| compound | space group | theory | calculated bandgap [eV] |
|---|---|---|---|
| GeB2O5 | No. 33 | HSE06 | 7.18 |
| Ba3SeS2 | P-3m1 | HSE06 | 2.95 |